Computed values

gas-phase reaction AuMe3(C2H4) → AuMe3 + C2H4 by PBE0-D3(BJ) -> minimum Au-C distance to the leaving ligand in the reactant 2.289 Å, maximum Au–C bond distance to the dissociating ligand in the undissociated reactant 2.294 Å, total bond order to the leaving ligand (Wiberg-Mayer analysis) 0.45, Q_Bader(L), L = leaving ligand, reactant geometry 0.12 e, electronic dissociation energy to unrelaxed fragments 129 kJ mol⁻¹